Calculated properties

| crystal | case | theory | remark | result |
|---|---|---|---|---|
| the aqueous reaction H2O + H14Si9 (SMILES [SiH2]1[SiH]2[SiH2][SiH]3[SiH2][SiH]1[SiH2][SiH]3[SiH2]2) → H16OSi9 (SMILES O[SiH]1[SiH2][SiH]2[SiH2][SiH2][SiH2][SiH]([SiH2]1)[SiH2]2) | undissociated molecules at 1 mol/L in pure water, no explicit solvent | ωB97M-V/SMD//B3LYP-D4 | checked against only a few measurements | ΔG at 25 °C -41.3 kJ/mol; ΔE_rxn (electronic) -60.9 kJ/mol |
| S(O)2(OH)(OOH) + SiH(SiH3)3 → H2SO4 + SiH(SiH3)2(OSiH3) (in water) | undissociated solutes at 1 mol L⁻¹ in pure water, no explicit solvent molecules | DLPNO-CCSD(T)/CBS//B3LYP-D4 plus ωB97M-V/SMD solvation | checked against only a few measurements | ΔG at 25 °C -505.6 kJ/mol |
| HF + Ge(OH)3(GeH3) → GeH4 + GeF(OH)3 (in water) | undissociated solutes at 1 mol L⁻¹ in pure water, no explicit solvent molecules | PBE0-D3(BJ)/SMD//B3LYP-D4 | checked against only a few measurements; the continuum hydrates HF too weakly | ΔG at 25 °C -20.1 kJ/mol |
| the aqueous reaction Si(CH3)(OSiH3)3 + H2O2 → Si(CH3)(OOH)(OSiH3)2 + SiH3(OH) | undissociated molecules at 1 mol/L in pure water, no explicit solvent | r2SCAN-D4/SMD//B3LYP-D4 | checked against only a few measurements | ΔG at 25 °C 25.3 kJ/mol |
| H2O + GeH(OH)2(GeH3) → GeH4 + GeH(OH)3 (in water) | undissociated solutes at 1 mol L⁻¹ in pure water, no explicit solvent molecules | LC-ωPBE-D3(BJ)/SMD//B3LYP-D4 | checked against only a few measurements | ΔG at 25 °C -18.1 kJ/mol |
| reaction of Sn(OH)3(OIn(OH)2(H2O)) with HCl in water to yield InCl(OH)2(H2O) and Sn(OH)4 | undissociated solutes at 1 mol L⁻¹ in pure water, no explicit solvent molecules | PBE0-D3(BJ)/SMD//B3LYP-D4 | checked against only a few measurements | ΔG at 25 °C -92.1 kJ/mol |
| H2O + GeH(OH)2(GeH3) → H2 + Ge(OH)3(GeH3) (in water) | undissociated solutes at 1 mol L⁻¹ in pure water, no explicit solvent molecules | r2SCAN-D4/SMD//B3LYP-D4 | checked against only a few measurements | ΔG at 25 °C -33.1 kJ/mol |
| the aqueous reaction H2O + Ta(O)(OH)2(OTa(O)(OH)2) → Ta(O)(OH)3 + Ta(O)(OH)3 | undissociated molecules at 1 mol/L in pure water, no explicit solvent | LC-ωPBE-D3(BJ)/SMD//B3LYP-D4 | checked against only a few measurements | ΔG at 25 °C 6.6 kJ/mol |
| H2O2 + Si(OH)(GeH3)(SiH3)2 → H2O + Si(OH)(GeH3)(SiH3)(OSiH3) (in water) | undissociated solutes at 1 mol L⁻¹ in pure water, no explicit solvent molecules | ωB97M-V/SMD//B3LYP-D4 | checked against only a few measurements | ΔG at 25 °C -518.7 kJ/mol; ΔE_rxn (electronic) -534.0 kJ/mol |
| HOCl + SiH2(SiH3)2 → HCl + SiH2(SiH3)(OSiH3) (in water) | undissociated solutes at 1 mol L⁻¹ in pure water, no explicit solvent molecules | DLPNO-CCSD(T)/CBS//B3LYP-D4 plus ωB97M-V/SMD solvation | checked against only a few measurements | ΔG at 25 °C -408.0 kJ/mol |
| reaction between H2O2 and Y(OH)2(OSi(OH)3)(H2O) in water yielding Y(OH)2(OOH)(H2O) and Si(OH)4 | undissociated solutes at 1 mol L⁻¹ in pure water, no explicit solvent molecules | ωB97M-V/C-PCM//B3LYP-D4 | checked against only a few measurements | ΔG at 25 °C 0.6 kJ/mol |
| the aqueous reaction H3PO4 + Ti(OH)3(OSi(OH)3) → Ti(OH)3(OP(O)(OH)2) + Si(OH)4 | undissociated molecules at 1 mol/L in pure water, no explicit solvent | r2SCAN-D4/SMD//B3LYP-D4 | checked against only a few measurements | ΔG at 25 °C -8.0 kJ/mol |
| HF + SiF(NHSiH3)3 → SiF2(NHSiH3)2 + SiH3(NH2) (in water) | undissociated solutes at 1 mol L⁻¹ in pure water, no explicit solvent molecules | ωB97M-V/C-PCM//B3LYP-D4 | checked against only a few measurements | ΔG at 25 °C -68.1 kJ/mol |
| H2O2 + Ge(SiH3)4 → H2O + Ge(SiH3)3(OSiH3) (in water) | undissociated solutes at 1 mol L⁻¹ in pure water, no explicit solvent molecules | r2SCAN-D4/SMD//B3LYP-D4 | checked against only a few measurements | ΔG at 25 °C -389.4 kJ/mol |
| H3PO4 + GeH2(GeH3)2 → P(O)(OH)2(OGeH2GeH3) + GeH4 (in water) | undissociated solutes at 1 mol L⁻¹ in pure water, no explicit solvent molecules | LC-ωPBE-D3(BJ)/SMD//B3LYP-D4 | checked against only a few measurements | ΔG at 25 °C -5.1 kJ/mol |
| aqueous reaction SiF3(OSi(OSiH3)3) + H3PO4 → SiF3(OP(O)(OH)2) + Si(OH)(OSiH3)3 | undissociated solutes at 1 mol L⁻¹ in pure water, no explicit solvent molecules | DLPNO-CCSD(T)/CBS//B3LYP-D4 plus ωB97M-V/SMD solvation | checked against only a few measurements | ΔG at 25 °C 19.5 kJ/mol |